Crystal & Space group & Method & Theoretical Eg [eV] \\
\hline
CsCNS & Pnma & r²SCAN & 4.76 \\